Simulation summary

compound & system & method & remark & stable charge state at the VBM of Si$_{0.25}$Ge$_{0.75}$ [e] & stable defect charge state at E$_{F}$ = E$_{C}$ of Si$_{0.25}$Ge$_{0.75}$ [e] \\
\hline
interstitial H near the interface of SiO2 on relaxed Si0.25Ge0.75(001) & 1.8 Å into the Si0.25Ge0.75 from interface 2, bonded to 1 Ge + 1 Si at charge +1, bonded to 1 Si at charge -1 & HSE06 & one site in one model; shallow levels aren't counted & 1 & -1 \\